DFT results

With BEEF-vdW, we obtain for Pd substituting for Pt (Pd_Pt) (next to 4 Pt and 8 W) in WPt intermetallic in Amm2, no. 38 (1 in 18) an electronic DOS in a window of about ±0.4 eV centered on the Fermi energy of 0.616 states/eV per atom.
Calculations on ordered ScPtGa1.5Al0.5 in Cm, no. 8 with r2SCAN meta-GGA yield an electronic DOS in a window of about ±0.4 eV centered on the Fermi energy of 0.362 states/eV per atom.
Calculations on a neutral Ar interstitial in Zr6MnS2 in P31m (27-atom cell) with r2SCAN meta-GGA (remark: doubtful) yield a total spin magnetic moment of the cell of 3.593 μ_B.
With vdW-DF3-opt2, we obtain for the (11-20) surface of BaSc2S3 in P-3m1 (9.5 Å film) an E_vac − EF of 2.57 eV.
Calculations on Ba2ZnNAs in P21/m with AM05 yield a calculated band gap Eg of 0.61 eV.
Calculations on a neutral Hf-on-Ag antisite in HfRh2Ag in P4/mmm (32-atom cell, from the pure elements) with HSE06 hybrid DFT (remark: doubtful: it includes the strain energy of another functional's geometry) yield a defect formation energy of -2.67 eV.
Calculations on the potassium nickel sulfide K2Ni3S4 in Fddd, no. 70 with HSE06 hybrid DFT yield a calculated band gap Eg of 2.21 eV.
With HSE06 hybrid DFT, we obtain for the (010) facet of barium platinum arsenide Ba6PtAs2 in C2/m, no. 12 (9.2 Å film) (remark: doubtful: it includes the strain energy of another functional's geometry) a surface energy γ of 0.45 J/m².
Calculations on CdI2-type silicon(IV) sulfide in P-3m1, no. 164 with DFT-LDA yield a hole eff. mass (directional harmonic avg.) of 0.469 m_e.
With HSE06 hybrid DFT, we obtain for the (110) facet of ordered IrIn0.2Ga0.8 in P4/mmm, no. 123 (6.3 Å film) an E_vac − EF of 4.94 eV.
Calculations on Bi substituting for Te (Bi_Te) (next to 3 Cd and 1 Mg) in ordered Mg0.2Cd0.6Hg0.2Te in R3m, no. 160 (1 in 20) with HSE06 hybrid DFT yield a calculated highest occupied to lowest unoccupied eigenvalue gap of 0.000 eV.
With DFT (PBEsol), we obtain for YMn2PN in Cmcm (remark: doubtful: it relaxed to a cell whose proportions differ from the given one's by over 8%; without LO-TO splitting) a top zone-centre optical mode of 803 cm^-1.